{"compound": "orthorhombic Be2PN3", "space_group": "Cmc21, #36", "method": "DFT (r2SCAN)", "conduction-band effective mass [m0]": 0.56}
{"compound": "monoclinic YClIBr", "space_group": "C2, #5", "method": "r²SCAN+D3(BJ)", "formation energy per atom [eV per atom]": -2.31}